| crystal | symmetry | theory | remark | E_mix (ref. Sb2Se2Te and Sb2S2Te, both R-3m) [meV atom⁻¹] |
|---|---|---|---|---|
| Sb4Se3STe2 | Pm | DFT (LDA) | doubtful: it includes the strain energy of another functional's geometry | 0.036 |